DFT results

HSE predicts that Pt4Te (P-421c) (remark: doubtful: the average over energy may be far from the value at the Fermi level itself, and can even change the other way) has a density of states within about 0.2 eV of the Fermi energy of 0.351 states/eV per atom. r²SCAN-L gives Fe5Co2Pd (I-4m2) a density of states within about 0.2 eV of the Fermi energy of 0.800 states/eV per atom, a spin polarization near the Fermi level of -68.53 % and a maximum spin magnetic moment on a single atom of 2.766 μ_B. r²SCAN gives PdNi2B (Cmcm) ((001) plane strained biaxially by +1%, remaining dimensions unchanged) a density of states within about 0.2 eV of the Fermi energy of 0.609 states/eV per atom, an E_strain of 3.078 meV atom⁻¹ and an average in-plane normal stress (+ tensile, − compressive) of 4.722 GPa. vdW-DF-C09 gives YCo2Si2 (I4/mmm) (at p = 5 GPa) a density of states within about 0.2 eV of the Fermi energy of 0.571 states/eV per atom. r²SCAN gives YbFeIn5 (P4/mmm) (remark: not the ground state; 4f moments left out) a density of states within about 0.2 eV of the Fermi energy of 0.473 states/eV per atom, a spin polarization near the Fermi level of -29.83 % and a maximum spin magnetic moment on a single atom of 2.550 μ_B. r²SCAN predicts that Mn3Si (trimanganese silicide) (Fm-3m) ((001) plane strained biaxially by +1%) has a density of states within about 0.2 eV of the Fermi energy of 0.575 states/eV per atom, a ⟨vF⟩ of 2.606 10⁵ m/s, a spin polarization near the Fermi level of 58.71 % and a maximum spin magnetic moment on a single atom of 2.886 μ_B. In experiments on unstrained Mn3Si (DO3, Fm-3m), the ordered moment is 1.7 μB (for Mn, B site, neutron diffraction). SOGGA gives FePt3Mg2 (P4/mmm) a density of states within about 0.2 eV of the Fermi energy of 0.761 states/eV per atom, a spin polarization near the Fermi level of -58.37 % and a maximum spin magnetic moment on a single atom of 3.119 μ_B. GGA-PBEsol gives NbAg2 (Immm) (constrained to the NbPd2 lattice) a density of states within about 0.2 eV of the Fermi energy of 0.596 states/eV per atom, a ⟨vF⟩ of 3.929 10⁵ m/s, a polycrystalline shear modulus in the Voigt-Reuss-Hill approximation of 67.12 GPa, an E_Hill of 184.3 GPa, a νH of 0.373 and an aggregate compressional wave velocity VP of 5.431 km s⁻¹. OFR2 predicts that Al3SbAs2 (P-3m1) has a density of states within about 0.2 eV of the Fermi energy of 0.323 states/eV per atom. SCAN gives TiGe2 (titanium digermanide) (I4/mmm) a density of states within about 0.2 eV of the Fermi energy of 0.880 states/eV per atom and a ⟨vF⟩ of 4.526 10⁵ m/s. HSE predicts that Pb3Se4 (C2/m) has a density of states within about 0.2 eV of the Fermi energy of 0.414 states/eV per atom. GGA-PBEsol gives SnHgSe2 (P4/mmm) a density of states within about 0.2 eV of the Fermi energy of 0.248 states/eV per atom and a ⟨vF⟩ of 8.350 10⁵ m/s. WC gives Ir4Hg3Si (I4/mmm) a density of states within about 0.2 eV of the Fermi energy of 0.672 states/eV per atom. MS-PBEl predicts that VRhCoPt (Pmmm) (remark: doubtful) has a density of states within about 0.2 eV of the Fermi energy of 0.589 states/eV per atom, a ⟨vF⟩ of 3.283 10⁵ m/s, a spin polarization near the Fermi level of -74.84 % and a maximum spin magnetic moment on a single atom of 1.584 μ_B. HISS predicts that cubic tantalum nitride has a density of states within about 0.2 eV of the Fermi energy of 0.301 states/eV per atom and a ⟨vF⟩ of 12.15 10⁵ m/s. GGA-PBEsol gives SrRh4P3 (P4/mmm) (+3.6% shear strain between [110] and [001]) a density of states within about 0.2 eV of the Fermi energy of 0.350 states/eV per atom, an E_strain of 3.279 meV atom⁻¹ and a shear stress of 1.821 GPa. BEEF-vdW gives YNi2Ga (P6_3/mmc) ((0001) plane strained biaxially by -3%) a density of states within about 0.2 eV of the Fermi energy of 0.606 states/eV per atom, an E_strain of 22.94 meV atom⁻¹ and an average in-plane normal stress (+ tensile, − compressive) of -7.216 GPa. TASK predicts that LaY4Cd5 (P4/mmm) has a density of states within about 0.2 eV of the Fermi energy of 0.679 states/eV per atom. HSE gives MoP2 (Cmc21) a density of states within about 0.2 eV of the Fermi energy of 0.116 states/eV per atom, a polycrystalline shear modulus in the Voigt-Reuss-Hill approximation of 148.2 GPa, an E_Hill of 355.0 GPa, an energy relative to the C2/m phase of -40.62 meV atom⁻¹, a νH of 0.198 and an aggregate compressional wave velocity VP of 8.051 km s⁻¹. v2-sregTM predicts that Ni2Ge (dinickel germanide) (P6_3/mmc) ([11-20] axis strained by +1.6%, remaining dimensions unchanged) has a density of states within about 0.2 eV of the Fermi energy of 0.615 states/eV per atom. HSE gives La2Rh4FeAs3 (P-4m2) a density of states within about 0.2 eV of the Fermi energy of 0.323 states/eV per atom, a spin polarization near the Fermi level of -34.57 % and a maximum spin magnetic moment on a single atom of 3.348 μ_B. r²SCAN predicts that Hf2NbSn (Cmcm) has a density of states within about 0.2 eV of the Fermi energy of 0.723 states/eV per atom, a polycrystalline shear modulus in the Voigt-Reuss-Hill approximation of 54.02 GPa, an E_Hill of 142.8 GPa, a νH of 0.322, an aggregate compressional wave velocity VP of 4.226 km s⁻¹ and a polycrystalline shear wave velocity of 2.167 km s⁻¹. GGA-PBEsol gives ordered Ba0.5Sr0.5RhO3 (P3m1) ((0001) plane strained biaxially by +3.6%) a density of states within about 0.2 eV of the Fermi energy of 0.597 states/eV per atom, an E_strain of 14.81 meV atom⁻¹ and an average in-plane normal stress (+ tensile, − compressive) of 4.563 GPa. OFR2 gives SrNi2Ga2 (I4/mmm) a density of states within about 0.2 eV of the Fermi energy of 0.729 states/eV per atom.